According to r2SCAN meta-GGA, an unsupported 1.48-nm-thick nanosheet with (0001) faces, made of vanadium disilicide (VSi₂) (space group P6₂22, no. 180) (7 atomic layers) (remark: not checked against measurements; magnetic here, unlike the bulk, perhaps spuriously) has an excess energy with respect to bulk at 0 K of 0.221 eV atom⁻¹ and an energy relative to bulk, normalised to the nominal surface area (T = 0 K) of 2.09 J m-2.
At the RPBE on rescaled r²SCAN geometries level, a suspended 0.61 nm diameter [111]-oriented nanowire of tantalum monocarbide (TaC) (space group Fm3̄m, no. 225) (20 atoms per repeat, as Ta10C10) (remark: not checked against measurements) shows an excess energy with respect to bulk at 0 K of 1.488 eV atom⁻¹ and an energy relative to bulk, normalised to the nominal surface area (T = 0 K) of 3.20 J m-2.